Calculated properties

ZnPtF6 (P-31c), T/K = 600 by DFT-r2SCAN => lattice thermal conductivity within one 100 nm grain (a) 2.0 W/(m K), lattice thermal conductivity within one 100 nm grain (b) 2.0 W/(m K), lattice thermal conductivity within one 100 nm grain (c) 3.0 W/(m K)
Ho3GaO6 (Cmc21), T/K = 300 by DFT-r2SCAN => lattice thermal conductivity within one 100 nm grain (a) 3.3 W/(m K), lattice thermal conductivity within one 100 nm grain (b) 3.0 W/(m K), lattice thermal conductivity within one 100 nm grain (c) 4.4 W/(m K)
BaUTe4 (C2/m), T/K = 300 by r2SCAN+rVV10 (remark: metallic, and in good metals electrons carry most of the heat; the lattice part leaves out scattering by electrons, so may be too high) => lattice thermal conductivity within one 100 nm grain (a) 0.66 W/(m K), lattice thermal conductivity within one 100 nm grain (b) 1.4 W/(m K), lattice thermal conductivity within one 100 nm grain (c) 0.73 W/(m K)
W3MoSe4S4 (P3m1), at 600 K by r2SCAN+rVV10 => lattice thermal conductivity within one 100 nm grain (a) 23 W/(m K), lattice thermal conductivity within one 100 nm grain (b) 23 W/(m K), lattice thermal conductivity within one 100 nm grain (c) 0.33 W/(m K)
ZnAl4As4Se (R3m), T/K = 300 by DFT-r2SCAN => lattice thermal conductivity within one 100 nm grain (a) 14 W/(m K), lattice thermal conductivity within one 100 nm grain (b) 14 W/(m K), lattice thermal conductivity within one 100 nm grain (c) 4.2 W/(m K)
CaMnRuO6 (P312), T/K = 600 by r2SCAN+U (remark: metallic, and in good metals electrons carry most of the heat; the lattice part leaves out scattering by electrons, so may be too high) => lattice thermal conductivity within one 100 nm grain (a) 2.8 W/(m K), lattice thermal conductivity within one 100 nm grain (b) 2.8 W/(m K), lattice thermal conductivity within one 100 nm grain (c) 1.4 W/(m K)
PdAuF5 (P-1), T/K = 300 by DFT-r2SCAN => lattice thermal conductivity within one 100 nm grain (a) 1.9 W/(m K), lattice thermal conductivity within one 100 nm grain (b) 2.3 W/(m K), lattice thermal conductivity within one 100 nm grain (c) 2.5 W/(m K)
CdGeAsP (Cc), T/K = 600 by DFT-r2SCAN => lattice thermal conductivity within one 100 nm grain (a) 1.9 W/(m K), lattice thermal conductivity within one 100 nm grain (b) 1.8 W/(m K), lattice thermal conductivity within one 100 nm grain (c) 1.9 W/(m K)